DFT results

Compound	System	Theory	Remark	Cu-Cu bond length (min) [Å]	Longest Cu–Cu bond [Å]	Cu(surface)-Si(adsorbate) bond distance [Å]	Cu(surface)-I(adsorbate) bond distance [Å]
pristine Cu(111)	surface Cu atom (bonded to 9 Cu, and to Si and I of the adsorbate; 0.1 Å above the adsorbate-free surface's top heavy atom; one of 2 alike) beside intact adsorbed SiH2I2, coverage 1.14 per nm²	r2SCAN+rVV10	partly dissociated, with a bond stretched by over 18%; at best metastable, as a reacted form is lower	2.45	2.58	2.37	2.94